LMBJ gives neutral H at an interstitial site in post-perovskite NaZnF3 (Cmcm) (supercell size: 30 atoms) (remark: doubtful) a total spin moment per cell of 1 μ_B.